Calculations on Zr3TaCo8 [R3m] with r2SCAN meta-GGA yield a bulk modulus of 181 GPa. With r2SCAN+rVV10 shifted to the HSE06 gap, we obtain for CePtSb [F-43m] a refractive index at long wavelengths of 4.16, an electronic permittivity of 17.3, a refractive index at 589 nm of 4.89, an onset of direct absorption at 1 per μm of 1.03 eV, a calculated onset above band gap of 0.14 eV and an onset of direct absorption at 10 per μm of 1.10 eV.